First-principles data

r2SCAN predicts that Si on Ge's site next to a vacancy of Ge in rutile GeO2 in P42/mnm (remark: Si_Ge–v_Ge(+2) can rearrange into a lower defect; the host may rearrange around Si_Ge–v_Ge(0); Si_Ge–v_Ge can rearrange into a lower defect) has a transition level ε(2+/0) measured from the VBM of -0.48 eV.